Calculated properties

crystal; symmetry; system; method; remark; result
Hf₃MoN₄; Pmn2₁; +2.4% uniaxial strain parallel to [001]; LDA; -; "d_max from Mo to its first coordination shell 2.284 Å; average strain perpendicular to the loading direction -0.496 %"
TaNbMo2Al12; Pmmm; -2.4% uniaxial strain along [100]; r2SCAN; -; "d_max from Mo to its first coordination shell 2.905 Å; average strain perpendicular to the loading direction 0.809 %"
W₂MoSi₆; C222; +0.8% equibiaxial strain in (100); PBE; -; "d_max from Mo to its first coordination shell 2.720 Å; relative change in the (100) interplanar spacing -0.391 %"
WMoN₂; Pmm2; -2% equibiaxial strain in (010); PBE; -; "d_max from Mo to its first coordination shell 2.218 Å; relative change in the (010) interplanar spacing 1.329 %"
MoAg; Cmmm; +0.8% biaxial strain in the (001) plane; PBEsol; -; "d_max from Mo to its first coordination shell 3.429 Å; relative change in the (001) interplanar spacing -0.696 %"
Mo4S3Te5; Cm; -0.75% uniaxial strain along [100]; r2SCAN+rVV10; -; "d_max from Mo to its first coordination shell 2.738 Å; average strain perpendicular to the loading direction 0.065 %"
W2Mo2Ru3Rh; Pm; -3.6% uniaxial strain along [100]; r2SCAN; -; "d_max from Mo to its first coordination shell 2.808 Å; average strain perpendicular to the loading direction 1.346 %"
Ti₃MoCo₂; Fmm2; +3% uniaxial strain parallel to [100]; PBE; doubtful; d_max from Mo to its first coordination shell 3.198 Å
Mo₂CrN₃; Cmc2₁; +2.4% equibiaxial strain in (001); PBEsol; -; "d_max from Mo to its first coordination shell 2.185 Å; relative change in the (001) interplanar spacing -1.605 %"
MoRe; Cmm2; pressure: 6 GPa; PBE; -; "d_max from Mo to its first coordination shell 2.722 Å; relative volume variation -1.841 %"
NbW3Mo2; Amm2; -; r2SCAN; -; d_max from Mo to its first coordination shell 2.771 Å
W3MoSe8; Imm2; -4.5% biaxial strain in the (010) plane; PBE+D3(BJ); -; "d_max from Mo to its first coordination shell 2.507 Å; relative change in the (010) interplanar spacing 1.867 %"
W₂Mo₂S₅Se₃; Pm; +1.2% uniaxial strain parallel to [100]; PBE+D3(BJ); -; "d_max from Mo to its first coordination shell 2.540 Å; average strain perpendicular to the loading direction -0.211 %"
MoIrGe₂; P2₁; -1.6% equibiaxial strain in (001); r2SCAN; -; d_max from Mo to its first coordination shell 3.129 Å
Ta₂Nb₂Mo₂C₃; C2/m; +1.5% equibiaxial strain in (001); PBEsol; -; "d_max from Mo to its first coordination shell 2.147 Å; relative change in the (001) interplanar spacing -0.777 %"
Ti3MoSi3Ge; Pm; +1.5% biaxial strain in the (001) plane; PBE; -; "d_max from Mo to its first coordination shell 2.810 Å; relative change in the (001) interplanar spacing -1.598 %"
TaMo2; Fmmm; +0.75% biaxial strain in the (001) plane; PBE; -; "d_max from Mo to its first coordination shell 3.239 Å; relative change in the (001) interplanar spacing -0.702 %"
W₄Mo₃N₇; P-6m2; +2.4% equibiaxial strain in (11-20); r2SCAN; doubtful; d_max from Mo to its first coordination shell 2.336 Å
WMoTe₄; P2₁/m; -3.6% uniaxial strain parallel to [010]; r2SCAN+D3(BJ); -; "d_max from Mo to its first coordination shell 2.877 Å; average strain perpendicular to the loading direction 1.468 %"
Mo₃WS₈; Pmm2; -0.8% equibiaxial strain in (010); PBE+D3(BJ); -; "d_max from Mo to its first coordination shell 2.400 Å; relative change in the (010) interplanar spacing 0.277 %"
W₂MoO₉; Cmmm; +1.6% uniaxial strain parallel to [001]; PBE; -; "d_max from Mo to its first coordination shell 1.945 Å; average strain perpendicular to the loading direction -0.111 %"
MoSeS (molybdenum sulfide selenide); C2/m; +1% equibiaxial strain in (100); r2SCAN+D3(BJ); -; "d_max from Mo to its first coordination shell 2.537 Å; relative change in the (100) interplanar spacing -0.439 %"
MoO₃ (molybdenum(VI) oxide); -; two-dimensional crystal; PBEsol; doubtful; d_max from Mo to its first coordination shell 2.116 Å
WMoGe₂Si₂; Cm; -3% equibiaxial strain in (010); PBE; -; "d_max from Mo to its first coordination shell 2.702 Å; relative change in the (010) interplanar spacing 1.730 %"
Mo₄Ag; Fmmm; -; PBE; -; d_max from Mo to its first coordination shell 3.284 Å
MoNbAl4; P2; at 2.5 GPa; PBE; -; "d_max from Mo to its first coordination shell 3.116 Å; relative volume variation -1.847 %"
TaNbW₂Mo₂; Amm2; -1.6% equibiaxial strain in (100); PBEsol; -; "d_max from Mo to its first coordination shell 3.216 Å; relative change in the (100) interplanar spacing 1.279 %"
La₂WMoN₆; Pmm2; pressure: 5 GPa; PBE; -; "d_max from Mo to its first coordination shell 1.783 Å; relative volume variation -6.847 %"
Ta₂NbMoC₄; C2/m; -0.75% equibiaxial strain in (100); PBEsol; -; "d_max from Mo to its first coordination shell 2.213 Å; relative change in the (100) interplanar spacing 0.609 %"
TiMoCo₂Si₂; Pmc2₁; pressure: 8 GPa; PBEsol; -; "d_max from Mo to its first coordination shell 2.822 Å; relative volume variation -3.162 %"
TaMoCo₃Ni₃; Pm; -0.75% equibiaxial strain in (001); PBE; -; "d_max from Mo to its first coordination shell 2.627 Å; relative change in the (001) interplanar spacing 0.598 %"
HfMoO₅; Pm; -4.5% uniaxial strain parallel to [100]; PBE; -; "d_max from Mo to its first coordination shell 2.076 Å; average strain perpendicular to the loading direction 1.479 %"